parallel bilayer of GaSe-type InS on ZrSe2 with its upper layer shifted 7/12 of the cell's long diagonal from AbC CaaC stacking, A/B/C positions listed from the lowest plane, anions capitalized, commensurate cell from straining to a common lattice, AbC AbbA is at 1/3
functional: r2SCAN+rVV10
remark: not checked against measurements
energy relative to AbC AbbA stacking: 19.67 meV per unit cell
vdW gap d_vdW (atomic plane to atomic plane): 3.198 Å
electrostatic potential of the top vacuum region relative to the bottom one: -20.4 mV

a bilayer of GaSe-type Ga2SSe (Se-Ga-Ga-S from the bottom) on HfS2 in AbC BccB stacking, sites lettered from the bottom, anions in capitals, strained to a common lattice
functional: r2SCAN+rVV10
remark: not checked against measurements
energy relative to AbC AbbA stacking: 8.52 meV per unit cell
vdW gap d_vdW (atomic plane to atomic plane): 3.241 Å
electrostatic potential of the top vacuum region relative to the bottom one: -189.6 mV
interlayer shear frequency ω_S in the rigid-layer model: 12.1 cm⁻¹
ω_LBM (rigid layers): 28.5 cm⁻¹
interlayer electron transfer (bottom to top): -0.86 ×10¹² cm⁻²

bilayer of GaSe-type GaInSe2 (Se-In-Ga-Se from the bottom) on SnSe2 in AbC CaaC stacking, site letters run upward, cations lowercase and anions uppercase, layers constrained to equal in-plane lattice constants
functional: optB86b-vdW
remark: not checked against measurements; sensitive to the choice of valence shells
energy relative to AbC AbbA stacking: 88.58 meV per unit cell
vdW gap d_vdW (atomic plane to atomic plane): 3.754 Å

bilayer of GaSe-type GaInS2 (S-Ga-In-S from the bottom) on SnSe2 midway between AbC AbbA and AbC BccB stacking, site letters run upward, cations lowercase and anions uppercase, layers constrained to equal in-plane lattice constants
functional: r2SCAN+rVV10
remark: not checked against measurements
energy relative to AbC AbbA stacking: 16.53 meV per unit cell
vdW gap d_vdW (atomic plane to atomic plane): 3.275 Å
electrostatic potential of the top vacuum region relative to the bottom one: -315.8 mV

a bilayer of GaSe-type Ga2SSe (S-Ga-Ga-Se from the bottom) on SnS2 in AbC CaaC stacking, sites lettered from the bottom, anions in capitals, strained to a common lattice
functional: HSE06-D3(BJ) on r2SCAN+rVV10 geometries
remark: not checked against measurements; sensitive to the layer spacing, which this method didn't relax
energy relative to AbC AbbA stacking: 104.47 meV per unit cell

a bilayer of GaSe-type Ga2SeTe (Se-Ga-Ga-Te from the bottom) on SnSe2 in AbC BccB stacking, sites lettered from the bottom, anions in capitals, strained to a common lattice
functional: HSE06-D3(BJ) on r2SCAN+rVV10 geometries
remark: not checked against measurements; sensitive to the layer spacing, which this method didn't relax
energy relative to AbC AbbA stacking: 12.18 meV per unit cell